Computed values

HISS+SOC predicts that GaAgGe5 in P4/mmm has a volume of 19 Å³ per atom. HSE06 hybrid DFT predicts that Ga3B2As5 in Imm2 has a volume of 19 Å³ per atom.